Cs2SrF4 in I4/mmm | hybrid DFT (HSE06) | theoretical bandgap: 7.68 eV
MgGa2N2 in P6_3/mmc, No. 194 | hybrid DFT (HSE06) | theoretical bandgap: 2.52 eV
ilmenite NaBiO3 in R-3 | hybrid DFT (HSE06) | theoretical bandgap: 2.79 eV [experiment: band gap = 2.53 eV]
TlAg6Sc5(SeO4)12 in C2/m, No. 12 | hybrid DFT (HSE06) | theoretical bandgap: 2.79 eV